Task: estimate the DFT-LDA result for Pt3 S3 Se2 Te1 (Cm).
Answer: density of states within about 0.2 eV of the Fermi level 0.189 states/eV per atom